Simulation summary

Formula, Space group, Case, Functional, Remark, Result
cubic CdF3Rb, -, +0.75% shear strain between [001] and [110], GW (G₀W₀@PBE), -, calculated VBM–CBM gap 6.06 eV
O8SiSnZr2, "P-42m, No. 111", at 7.5 GPa, PBEsol, doubtful, directional harmonic mean hole mass ⟨1/mh*⟩⁻¹ 2.323 mₑ
Al6Ni2Rh, "C2/m, No. 12", at 15 GPa, MACE-MPA-0 (machine-learned potential), -, mean atomic volume 14.4 Å^3/atom
AlBP2, "P-6m2, No. 187", -, HSE06, -, calculated smallest valence-to-conduction band gap at the same k-point 0.646 eV
MnFeNi2P2, Pmn21, +1% uniaxial strain along [100], LDA, -, density of states within about 0.4 eV of the Fermi energy 0.730 states/eV per atom; spin polarisation of the electronic states near the Fermi level -45.51 %; largest local spin magnetic moment μ_spin 2.403 μB
Al3Cr2Si, "Fd-3m, No. 227", -, PBE, -, formation energy from the elements -0.13 eV/atom
CrTe2, -, "ultrathin sheet, +1.6% uniaxial strain along a shortest lattice vector, other dimensions held", PET-OMat-S (machine-learned potential), -, "total energy per atom referenced to zero strain 1.205 meV per atom; in-plane uniaxial stress (+ tensile, − compressive) 0.632 N/m"
ordered Si0.5Sn0.5, "R3m, No. 160", -, LDA, -, mean atomic volume 25.8 Å^3/atom